First-principles data

According to DFT-r2SCAN, NaSi2N3 (P61) has a calculated minimum direct energy gap of 4.05 eV. According to r2SCAN+rVV10, a cubic CoSi2 (111)/c-BN (110) stack has a minimum atom–atom distance between film and substrate of 1.83 Å and an interfacial dipole energy of 0.287 eV. At the r2SCAN+rVV10 level, a cubic YPt3 (100)/cubic NaBr (100) stack (remark: this method failed a lab check: work of separation) shows a W_sep of 0.891 J/m^2. At the r2SCAN+rVV10 with HSE06 band edges level, orthorhombic CaTiO3 (001) on a monoclinic La2Si2O7 (011) substrate shows a valence band step from La2Si2O7 to CaTiO3 of -0.313 eV and a conduction band step from La2Si2O7 to CaTiO3 of -3.34 eV. At the r2SCAN+rVV10 level, a hexagonal ZnO (11-20)/monoclinic NiPS3 (001) stack shows a W_sep of 0.381 J/m^2, a minimum atom–atom distance between film and substrate of 2.82 Å and an interfacial dipole energy of 0.500 eV. At the r2SCAN+rVV10 with HSE06 band edges level, cubic LiCl (100) on a cubic PbSe (100) substrate, coincidence cell 2 shows a valence band step from PbSe to LiCl of -3.43 eV and a conduction band step from PbSe to LiCl of 4.15 eV. At the r2SCAN+rVV10 with HSE06 band edges level, F-43m CdS(100) on Pnma SrZrO3(010), fit 2 shows a valence band step from SrZrO3 to CdS of 0.689 eV and a conduction band step from SrZrO3 to CdS of -2.50 eV. According to r2SCAN+rVV10 with HSE06 band edges, PtO2/CdI2 bilayer has a conduction band step from CdI2 to PtO2 of -1.16 eV. At the r2SCAN+rVV10 with HSE06 band edges level, Fm-3m Al(111) on P42/mnm MgF2(100) (remark: this method failed a lab check: a barrier's change between two metals on one substrate) shows a Schottky barrier height for electrons of 2.13 eV and a Schottky barrier height for holes of 7.50 eV. At the r2SCAN+rVV10 with HSE06 band edges level, tetragonal ZrO2 (100) on a cubic BeSe (110) substrate shows a valence band step from BeSe to ZrO2 of -3.13 eV and a conduction band step from BeSe to ZrO2 of -0.769 eV. According to r2SCAN+rVV10, a cubic NaCl (100)/antifluorite Li2O (111) stack, coincidence cell 2 has a W_sep of 0.256 J/m^2, a minimum atom–atom distance between film and substrate of 2.53 Å and an interfacial dipole energy of 0.186 eV. According to r2SCAN+rVV10 with HSE06 band edges, cubic SrSe (100) on a SiC (110) (F-43m) substrate, coincidence cell 2 has a valence band step from SiC to SrSe of -0.419 eV and a conduction band step from SiC to SrSe of 0.297 eV. According to r2SCAN+rVV10, an orthorhombic P2O5 (100)/cubic HfO2 (110) stack has a W_sep of 0.468 J/m^2, a minimum atom–atom distance between film and substrate of 2.28 Å and an interfacial dipole energy of -0.955 eV. At the DFT-r2SCAN level, Zr5Si3 on an InAs (110) substrate shows an interface energy per unit area of 0.121 J/m^2. At the r2SCAN+rVV10 with HSE06 band edges level, rhombohedral KYS2 (0001) on a rhombohedral RbTmS2 (0001) substrate, coincidence cell 3 (remark: 4f levels left out) shows a valence band step from RbTmS2 to KYS2 of -0.0421 eV and a conduction band step from RbTmS2 to KYS2 of 0.0272 eV. According to r2SCAN+rVV10, a cubic RuAl (110)/orthorhombic Rb2Se3 (110) stack (remark: this method failed a lab check: work of separation) has a W_sep of 1.41 J/m^2.